DFT results

| formula | symmetry | case | method | remark | result |
|---|---|---|---|---|---|
| NbC | Fm-3m | Sn on C's site, rich limits set by the pure elements or spontaneous vacancies, ignoring other compounds | r²SCAN | not checked against measurements | dissolution energy of Sn from bulk Sn (Nb-rich) 7.29 eV; dissolution energy of Sn from bulk Sn (C-rich) 7.35 eV |
| zinc-blende ZnSe | F-43m | vacancy of Se, net spin 0 μB at charge +2 and 1 μB at charge +1 | HISS | one charge is never the lowest (negative U); from an extrapolated curve; such values missed their lab check | reorganisation energy λ for q = +1, starting at the q = +2 equilibrium geometry 0.77 eV |
| WF6(g) + 6 Al(CH3)3(g) → W(s) + 6 Al(CH3)2F(g) + 3 C2H6(g) | - | - | ωB97M(2) with measured sublimation enthalpies | the same calculation in ωB97M-V missed its lab check | reaction enthalpy at 298 K -7.93 eV |
| wurtzite GaN | P63mc | Be on Ga's site next to Mg on Ga's site, net spin 1 μB at charge -1 and 0 μB at charge -2 | HSE06 | the pair isn't bound at some charges; such energies were too low in their lab check | vertical PL energy, conduction band electron captured by the defect at q = -1 1.59 eV; vertical photoionization energy for hole emission from charge state -1 1.62 eV |
| titanium disilicide | Fddd | migration of the vanadium interstitial, axes a < b < c | r²SCAN | - | net Bader charge of the V atom in the transition state 0.46 e; V magnetic moment at the saddle point 0.37 μB; relaxation volume ΔV_rel at the transition state 20.4 Å3; closest V-Si contact in the saddle-point configuration 2.29 Å; closest V-Ti contact in the saddle-point configuration 2.36 Å |
| bare Ni(111) | - | surface Ni atom (bonded to H and 9 Ni, and to Si of the adsorbate; 0.1 Å above the adsorbate-free surface's top heavy atom; one of 3 alike) beside the adsorbed product of the step SiH4 → SiH3* + H*, coverage 1.20 per nm² | r²SCAN+rVV10 | the product may have lower forms | r(Ni-H) 1.57 Å; d_min(Ni–Ni) 2.41 Å; max. Ni-Ni bond distance 2.59 Å; r(Ni_surf–Si_ads) 2.21 Å |
| sapphire (aluminium oxide) | - | complex of lanthanum replacing aluminum and zirconium replacing aluminum, charge -1, spin 1, about C1 symmetry, nucleus: Al with 6 O at 1.73 to 2.03 Å, 3.32 Å from the atom with the most spin | r²SCAN on HSE06 geometries | the isotropic part lacks core polarization | isotropic component of the aluminum-27 hyperfine interaction 14.6 MHz; ²⁷Al dipolar hyperfine coupling b (A∥ = a_iso + 2b) 0.79 MHz |
| monoclinic hafnium dioxide | P21/c | complex of barium replacing hafnium and the hydrogen interstitial, net spin 1 μB at charge -2 and 0 μB at charge -3 | HISS | one charge is never the lowest (negative U); one vibration describes it poorly; the host also self-traps holes; from an extrapolated curve; such barriers missed their lab check, and real ones can be far lower | classical barrier to hole trapping by the defect in charge state -3, from configuration-coordinate curves 0.57 eV |
| non-crystalline In-Zn oxide of metal composition In:Zn = 2:1 | - | Zn atom (bonded to 3 O; to 4 O without the defect; 3.25 Å from the defect) at interstitial H (charge -1; as a hydroxyl; nearest metals In at 2.2 Å, In at 2.5 Å, Zn at 2.5 Å, In at 2.9 Å and Zn at 3.2 Å) | HSE06 on r²SCAN geometries | such values missed their lab check; a learned potential made the glass; it may ionize in a larger cell; metals trap two of the electrons, and in HSE06 such forms are almost never as stable as charge +1 | C_Q (e²qQ/h) of ⁶⁷Zn 49.5 MHz |
| (Mg, W)-codoped t-Hf0.5Zr0.5O2 (P42/nmc) with dopants on 3.12% and 3.12% of cation sites, respectively | - | stress-free, one quasi-random Hf15Zr15MgWO64 cell | HSE06 on r²SCAN+rVV10 geometries | not checked against measurements | offset of the highest occupied level from that of the polar Pca2_1 phase, aligned at the anions -0.16 eV; CBO with respect to the polar Pca21 phase, aligned at the anions 0.23 eV |
| wurtzite AlN | P63mc | S on N's site next to a vacancy of Al, charge +1, spin 3/2, about Cs symmetry, nucleus: Al with 4 N at 1.88 to 1.89 Å, 1.88 Å from the atom with the most spin, mean of 2 alike, the higher in isotropic coupling's size of 2 such | r²SCAN on HSE06 geometries | the ground state is unsure | ²⁷Al quadrupolar coupling constant -2.65 MHz; spin-up minus spin-down electron count in the atom's Voronoi cell -0.003 electrons |
| one Na adatom on free-standing monolayer 1H-MoS2 with two S vacancies, one per face at the closest possible separation, under 4% biaxial tensile strain | - | - | rev-vdW-DF2 on r²SCAN+rVV10 geometries | not checked against measurements; the highest hop lies on one face, not in the crossing | energy barrier for passing through the monolayer from the landing site 3.21 eV |